Calculated properties

With r2SCAN+U, we obtain for monoclinic V<sub>4</sub>Zn<sub>2</sub>O<sub>9</sub> in C2/c, monoclinic a volume of 10 Å³ per atom.